Simulation summary

[r2SCAN+rVV10] clean wurtzite ZnO(10-10) surface, ligand transfer O* + GeF4 → O-GeF3* + F*, which hands F to a top Zn atom (originally bonded to 3 O), 1.34 nm² surface cell (remark: the saddle covers only a later part of the step): F-Zn separation at the saddle point (bond formed in the reaction) = 1.96 Å, Ge-O separation at the saddle point (bond formed in the reaction) = 1.91 Å, interatomic Ge-F distance in the activated complex (bond cleaved by the reaction) = 2.63 Å, minimum possible magnitude of the TS imaginary frequency = 82 cm-1